When the (0001) surface of LuTlTe$_2$ [P$\bar{3}$m1, trigonal] is calculated with r2SCAN+rVV10, the γ$_{surf}$ is 0.29 J m⁻². When the (112) surface of In$_3$Zr [I4/mmm, tetragonal] is calculated with r2SCAN+rVV10, the γ$_{surf}$ is 1.24 J m⁻². We ran r2SCAN meta-GGA on the (010) surface of CdPd$_2$Ba$_2$ [Immm, orthorhombic] and found that its γ$_{surf}$ is 0.51 J m⁻². We ran DFT (PBE) on the (10$\bar{1}$2) surface of BaLiN [P6$_3$/mmc, hexagonal] (remark: perhaps lowered by a distortion) and found that its γ$_{surf}$ is 0.07 J m⁻². We ran r2SCAN meta-GGA on the (101) surface of SrPd2As2 [I4/mmm] and found that its γ$_{surf}$ is 0.81 J m⁻². We ran r2SCAN+rVV10 on the (210) surface of zinc-blende GeSi and found that its γ$_{surf}$ is 1.51 J m⁻². We ran r2SCAN+rVV10 on the (100) surface of LuAuSn [F-43m] (another cut) and found that its γ$_{surf}$ is 1.67 J m⁻². We ran r2SCAN meta-GGA on the (0001) surface of Tl$_5$Pt$_3$Cs [P6/mmm, hexagonal] and found that its γ$_{surf}$ is 0.20 J m⁻².